First-principles data

1. Co2Mo3NiSi3 (#156), +2% axial strain along [1-100] at fixed cross-section: HISS computed band gap 0.00 eV
2. indium monoselenide (#92): DFT-r2SCAN cell volume per atom 37.0 Å³ per atom